## reaction intermediate of SnCl2 + BBr3 → SnBrCl + BBr2Cl (ligand exchange, gas phase), singlet, with both the reactant and the product bonds
ωB97X-D3(BJ) results
r_Sn–Cl (bond cleaved in the reaction): 2.66 angstrom
MBO of the Sn–Cl bond that breaks in the reaction: 0.45
r_B–Br (bond cleaved in the reaction): 2.10 angstrom
MBO of the B–Br bond that breaks in the reaction: 0.88
Sn–Br distance (bond formed in the reaction): 2.73 angstrom
Mayer bond order of the new Sn–Br bond made by the reaction: 0.54

## gas-phase TS for protolytic formation of Sn(CH3CH2O)Cl3 from SnCl4 and CH3CH2OH with release of HCl, singlet pathway
ωB97X-D3(BJ) results
bond-breaking Sn···Cl distance: 2.86 angstrom
Sn-Cl Mayer bond order (breaking bond): 0.39
bond-breaking H···O distance: 1.35 angstrom
H-O Mayer bond order (breaking bond): 0.26
incipient Sn–O bond distance: 2.00 angstrom
MBO of the forming Sn–O bond: 0.72